GGA-PBEsol gives TaVMoSi6 (P2) (+1.2% biaxial strain in the (001) plane) a theoretical band gap of 0.00 eV.